Calculated properties

Calculations on an O atom (bonded to 4 Zn; 2.86 Å from the defect) at an O vacancy with one H 2.6 Å away (charge -1; as H on metal; the missing O was bonded to 1 Ga and 2 Zn; the metals nearest to the vacant site are Zn at 1.4 Å, Zn at 1.5 Å, Zn at 1.8 Å, Ga at 2.5 Å and Zn at 2.9 Å) in Ga-Zn-O in the amorphous phase (Ga:Zn at. ratio 1:5) with LAK on r²SCAN geometries (remark: such values missed their lab check; a learned potential made the glass; it may ionize in a larger cell; metals trap two of the electrons, and in HSE06 such forms are almost never as stable as charge +1) yield a quadrupole coupling C_Q of ¹⁷O of -2.38 MHz.
Calculations on polar orthorhombic (Pca21) HfO2 with Gd on 6.25% of the cation sites and compensating vacancies on 1.56% of the O sites (clamped to the polar phase's (001) plane at +1% biaxial strain, in its own lowest orientation, one quasi-random Hf30Gd2O63 cell) with HSE06 on r²SCAN+rVV10 geometries (remark: not checked against measurements; 4f levels left out) yield a highest filled level relative to the polar Pca21 film's (aligned at the anions) of -0.01 eV and a lowest empty level relative to the polar Pca21 film's (aligned at the anions) of 0.02 eV.
With GGA-PBEsol, we obtain for a 4-atom Bi cluster on a free monolayer of MoS2, with one top S in 16 missing (lowest form found, unreacted with the surface) (remark: the same calculation in r2SCAN+rVV10 missed its lab check; each separated part has a vacancy of its own) a binding energy per atom against isolated adatoms (positive if bound) of -0.73 eV, an energy to detach one atom as an isolated adatom of -0.06 eV and an energy to split into adsorbed clusters of 2 and 2 atoms of 1.05 eV.
Calculations on Cl diffusion along the Σ5 (310)[001] symmetric tilt grain boundary in bcc W with RPBE (remark: the same calculation in r2SCAN missed its lab check) yield an energy of the substitutional Cl above the most stable state of Cl there of 0.00 eV and an energy of the Cl interstitial or interstitialcy above the most stable state of Cl there of 0.32 eV.
Calculations on N-doped tetragonal (P42/nmc) HfO2 with N on 3.12% of anion sites and charge-compensating O vacancies on 1.56% of O sites (epitaxially constrained to the polar phase's -2% biaxially strained (111) plane, in its own most stable orientation, Hf32O61N2 cell) with DFT-LDA (remark: the same calculation in r2SCAN+rVV10 missed its lab check; the tetragonal cell is distorted, and is tetragonal only on average) yield an energy relative to the polar Pca21 film of 21.3 meV per formula unit.
With binary-encounter-Bethe (BEB) theory on G0W0 levels//ωB97X-D3(BJ), we obtain for gaseous In(OAc)3 (name: tris(acetato)indium) (remark: this method missed its lab check) a peak total electron-impact ionization cross section of 27.1 Å².
With r²SCAN+rVV10 on rev-vdW-DF2 geometries, we obtain for an ordered monolayer of the carboxylic acid C5H10O2 (R-COOH → RCOO* + ½ H2, R = butyl) on bare Al(111) surface (packing density 3.63 molecules/nm², 1 per supercell) (remark: this kind of calculation missed its lab check; such changes were mostly too negative; a thicker slab binds a little more weakly) a change in work function on coating of -1.37 eV.
With r²SCAN, we obtain for an O atom (neighbours Ga at 1.85 Å (which has 4 O), Ga at 1.90 Å (5 O), In at 2.10 Å (6 O); 2.37 Å from the defect) at an O vacancy (charge +2; the missing O was bonded to 1 In and 2 Ga; nearest metals In at 2.3 Å, Ga at 2.5 Å, Ga at 2.9 Å, Ga at 3.1 Å and Ga at 3.3 Å) in In-Ga-O in the amorphous phase (In:Ga at. ratio 1:5) (remark: such values missed their lab check; a learned potential made the glass; includes a lasting rearrangement of the glass) a quadrupole coupling C_Q of ¹⁷O of 5.32 MHz and a field-gradient asymmetry η of 0.80.